Computed values

Compound	Space group	Theory	abs(CQ) for Sb [MHz]	Position of the highest-frequency peak in the antimony NQR spectrum [MHz]
orthorhombic cesium sodium yttrium antimonide (Cs2NaYSb2)	Ibam, orthorhombic	r²SCAN+rVV10	131	38.9